First-principles data

vdW-DF2 gives neutral La on the Ba site (La$_\text{Ba}$) in BaCa$_{2}$LaNi intermetallic (space group P4/mmm) (30-atom supercell, referenced to the pure elements) an E$_{f}$ of 0.28 eV. DFT-PBEsol predicts that a neutral Zn vacancy (site 2 of 3) in Mg3Zn3S4Se2 (space group Cm) (36-atom cell, from the pure elements) has an E$_{f}$ of 3.59 eV. DFT-PBEsol gives a neutral Ti vacancy defect (Va$_\text{Ti}$) in Ti$_{2}$V$_{11}$ intermetallic (space group R$\bar{3}$m) (52-site supercell, μ_V at the V-rich limit) an E$_{f}$ of 3.98 eV. r²SCAN+SOC gives a neutral Mo vacancy (next to 1 V and 7 W) in VW5Mo6 (space group Immm) (24-atom cell, from the pure elements) (remark: doubtful: it includes the strain energy of another functional's geometry) an E$_{f}$ of 3.77 eV. DFT-r2SCAN predicts that neutral Fe on the vanadium site (Fe$_\text{V}$) in Ti$_{2}$V$_{3}$Fe intermetallic (space group R$\bar{3}$m) (24-atom supercell, referenced to the pure elements) has an E$_{f}$ of -0.06 eV. DFT-r2SCAN gives a neutral Al vacancy defect (Vac$_\text{Al}$) in PtCuAl intermetallic (space group P$\bar{3}$m1) (36-atom supercell, referenced to the pure elements) an E$_{f}$ of 2.34 eV. DFT-r2SCAN predicts that a neutral C vacancy defect (Vac$_\text{C}$) (next to 3 Ni and 6 Ti) in titanium nickel carbide TiNiC (space group P$\bar{6}$2m) (27-atom supercell, referenced to the pure elements) has an E$_{f}$ of 2.60 eV. DFT-HSE06 gives a neutral Ni vacancy (site 5 of 5) in LaScNi10 (space group Pmmm) (24-atom cell, from the pure elements) (remark: doubtful: it includes the strain energy of another functional's geometry) an E$_{f}$ of 1.25 eV. DFT-HSE06 gives a neutral K self-interstitial (K$_\text{i}$) in rubidium potassium lead iodide RbKPb$_{2}$I$_{6}$ (space group R3) (30-atom supercell, referenced to the pure elements) (remark: doubtful: it includes the strain energy of another functional's geometry) an E$_{f}$ of -0.50 eV. r²SCAN+rVV10 predicts that neutral interstitial C (C$_\text{i}$) in Zr$_{2}$NbPt$_{9}$ intermetallic (space group P4/mmm) (24-atom supercell, referenced to the pure elements) has an E$_{f}$ of 2.47 eV. DFT-HSE06 predicts that a neutral Cu vacancy defect (Vac$_\text{Cu}$) (next to 4 Au and 8 Cu) in AuCu$_{4}$ intermetallic (space group Immm) (35-site supercell, μ_Cu at the Cu-rich limit) (remark: doubtful: it includes the strain energy of another functional's geometry) has an E$_{f}$ of 0.73 eV. PET-OMat-S (machine-learned potential) gives a neutral Ge vacancy (8-fold site) in Y2Sc4Ge3O2 (space group I4/mmm) (33-atom cell, from the pure elements) an E$_{f}$ of 3.36 eV. PET-OMAD-S (machine-learned potential) predicts that a neutral In vacancy defect (Vac$_\text{In}$) in a sheet of In1 Sb2 Se1 (36-atom supercell, referenced to the pure elements) has an E$_{f}$ of 1.57 eV. DFT-r2SCAN predicts that a neutral Se vacancy defect (Vac$_\text{Se}$) (site 1 of 4) in Cd7 Mg1 Se4 Te4 (space group P3m1) (48-atom supercell, referenced to the pure elements) has an E$_{f}$ of 3.15 eV. DFT-r2SCAN predicts that neutral Ru on the Pt site (Ru$_\text{Pt}$) (5-fold site) in Y$_{2}$RuPt$_{3}$Ga$_{4}$ intermetallic (space group P$\bar{4}$m2) (40-atom supercell, referenced to the pure elements) has an E$_{f}$ of 1.66 eV. DFT-PBEsol gives a neutral Ba self-interstitial (Ba$_\text{i}$) in barium scandium zirconium oxide Ba$_{2}$ScZrO$_{6}$ (space group Fm$\bar{3}$m) (30-atom supercell, referenced to the pure elements) an E$_{f}$ of 2.00 eV. BEEF-vdW gives a neutral Ni-on-P antisite in ZrNi4P2 (space group P42/mnm) (28-atom cell, from the pure elements) (remark: doubtful: it includes the strain energy of another functional's geometry) an E$_{f}$ of 2.75 eV. DFT (LDA) predicts that a neutral C self-interstitial (C$_\text{i}$) in tantalum niobium vanadium carbide Ta$_{4}$NbV$_{3}$C$_{4}$ (space group P3m1) (48-atom supercell, referenced to the pure elements) (remark: doubtful: it includes the strain energy of another functional's geometry) has an E$_{f}$ of -1.06 eV. r²SCAN+SOC gives neutral Sn on the Ru site (Sn$_\text{Ru}$) in ruthenium tin sulfide Ru$_{3}$Sn$_{2}$S$_{2}$ (space group R$\bar{3}$m) (28-atom supercell, referenced to the pure elements) (remark: doubtful: it includes the strain energy of another functional's geometry) an E$_{f}$ of 1.10 eV. DFT-HSE06 gives a neutral H interstitial in PbP2O6 (space group P21/c) (72-atom cell, from the pure elements) an E$_{f}$ of 2.44 eV. mBEEF gives neutral Sb on the In site (Sb$_\text{In}$) in Al3 In1 P2 Sb2 (space group Cmm2) (32-atom supercell, referenced to the pure elements) (remark: doubtful: it includes the strain energy of another functional's geometry) an E$_{f}$ of 1.61 eV. DFT-r2SCAN gives a neutral Fr vacancy in Fr2AsOF5 (space group I4mm) (36-atom cell, from the pure elements) an E$_{f}$ of 5.51 eV. HSE06+D3(BJ) gives a neutral Se vacancy defect (Vac$_\text{Se}$) (next to 6 Sc) in Sb1 Sc1 Se1 Te2 (space group C2/m) (30-atom supercell, referenced to the pure elements) (remark: doubtful: it includes the strain energy of another functional's geometry) an E$_{f}$ of 4.88 eV. PET-OMat-S (machine-learned potential) gives a neutral Si vacancy defect (Vac$_\text{Si}$) in Ag1 Al1 Si1 Te4 (space group I$\bar{4}$) (35-atom supercell, referenced to the pure elements) an E$_{f}$ of 2.19 eV.